First-principles data

When a nanosheet of InS (R$\bar{3}$m, No. 166) (thickness of 2 layers) is calculated with r2SCAN+D3(BJ), the ionization energy is 6.33 eV.
When substitutional sodium on the niobium site in cubic double perovskite Sr$_{2}$AlNbO$_{6}$ (1 of 4 replaced) is calculated with r2SCAN+rVV10, the net magnetic moment of the simulation cell (spin only) is 3.96 μB and the maximum site-projected spin moment is 0.382 μB.
When the (110) Heusler ScPd$_{2}$Al surface (11.1-Å-thick slab) is calculated with r2SCAN+SOC, the electronic DOS in a window of about ±0.2 eV centered on the Fermi energy is 0.568 states/eV per atom.
When the (100) Zn$_{2}$SnGeAs$_{4}$ surface (I$\bar{4}$, No. 82) (5.7-Å-thick slab) is calculated with DFT (r2SCAN), the surface energy σ is 0.80 J m-2.
We ran vdW-DF2 on substitutional silicon on the germanium site in Hf$_{3}$Ti$_{2}$Ge$_{3}$ (P6$_{3}$/mcm, No. 193) (1 of 12 replaced) and found that its electronic DOS in a window of about ±0.4 eV centered on the Fermi energy is 0.655 states/eV per atom.
We ran DFT-PBEsol on a neutral hydrogen interstitial defect in NaCl-type CeO (supercell of 32 atoms) and found that its electronic DOS in a window of about ±0.4 eV centered on the Fermi energy is 2.458 states/eV per atom.
When the (110) Ag$_{5}$SF$_{4}$ surface (I4/m, No. 87) (11.0-Å-thick slab) is calculated with OFR2 (remark: doubtful: it includes the strain energy of another functional's geometry), the surface energy σ is 0.48 J m-2.
When the (110) Pt$_{8}$Pd surface (I4/mmm, No. 139) (17.6-Å-thick slab) is calculated with DFT (r2SCAN), the surface energy σ is 2.06 J m-2.